DFT results

Q: What does r²SCAN give for Ba2YCu3O7 (Pmmm)?
A: The largest local moment is 0.40 μ_B, the spontaneous magnetization is 0.00 T, the absolute spin polarisation at the Fermi level is 0.00 % and the energy by which FM order is favored over the best competing order is -26 meV per magnetic atom.

Task: estimate the r2SCAN+rVV10 result for the (310) face of argutite (GeO2).
Answer: surface energy σ 1.70 J m⁻²